[r2SCAN+rVV10] melt-quenched amorphous Ge44As26Se20Te10 (remark: a learned potential made the glass; this method failed its lab check; its conductivities tend to be low): AF thermal conductivity at 100 K = 0.175 W/mK, AF thermal conductivity at 150 K = 0.188 W/mK, AF thermal conductivity at 200 K = 0.193 W/mK, AF thermal conductivity at 250 K = 0.195 W/mK, AF thermal conductivity at 400 K = 0.198 W/mK, AF thermal conductivity at 500 K = 0.199 W/mK
[r2SCAN+rVV10] melt-quenched amorphous SiO2-ZnO (31 mol% ZnO, balance SiO2) (remark: a learned potential made the glass; this method failed its lab check; its conductivities tend to be low): AF thermal conductivity at 100 K = 0.392 W/mK, AF thermal conductivity at 150 K = 0.520 W/mK, AF thermal conductivity at 200 K = 0.608 W/mK, AF thermal conductivity at 250 K = 0.671 W/mK, AF thermal conductivity at 400 K = 0.785 W/mK, AF thermal conductivity at 500 K = 0.827 W/mK
[r2SCAN+rVV10] amorphous Ge55Ta45 oxide (remark: a learned potential made the glass; this method failed its lab check; its conductivities tend to be low): AF thermal conductivity at 600 K = 0.723 W/mK
[r2SCAN+rVV10] amorphous Si69Y31 oxynitride with 20% N (remark: a learned potential made the glass; this method failed its lab check; its conductivities tend to be low): AF thermal conductivity at 100 K = 0.404 W/mK, AF thermal conductivity at 150 K = 0.561 W/mK, AF thermal conductivity at 200 K = 0.672 W/mK, AF thermal conductivity at 250 K = 0.752 W/mK, AF thermal conductivity at 400 K = 0.894 W/mK, AF thermal conductivity at 500 K = 0.945 W/mK